r2SCAN molecular dynamics predicts that the recoil ejection of Sb from the surface of bare GaSb(110) (kick along the outward normal to the Sb atom, which has 3 Sb-Ga bonds to the surface and is outermost, 1.58 nm² cell at 0 K, one trajectory after a recoil of 7.927 eV) has a magnetic moment within the Sb's atomic spheres (at 15.53 fs) of 0.00 μB, a magnetic moment within the Sb's atomic spheres (at 32.18 fs) of 0.00 μB, a magnetic moment within the Sb's atomic spheres (at 47.83 fs) of 0.00 μB, a magnetic moment within the Sb's atomic spheres (at 69.57 fs) of 0.46 μB, a magnetic moment within the Sb's atomic spheres (at 95.33 fs) of 0.68 μB and a magnetic moment within the Sb's atomic spheres (at 125.38 fs) of 0.88 μB.